B-Ta2O5, (001) slab, 5.4-Å-thick slab | r²SCAN | E_surf: 1.7 J/m2
AlGaP2 (P-4m2, #115) | WC (remark: doubtful: it includes the strain energy of another functional's geometry) | mixing enthalpy with respect to F-43m AlP and F-43m GaP: 3.863 meV per atom
orthorhombic TiNiSi (Pnma, #62), Ge_Si center, substitution level 1/8 | PBEsol | DOS within ~0.4 eV of EF: 0.531 states/eV per atom
Fe2AsI (P4mm, #99), 2D sheet, number of layers: 2 | PBE+D3(BJ) | magnetic moment per atom: 1.2 μ_B/atom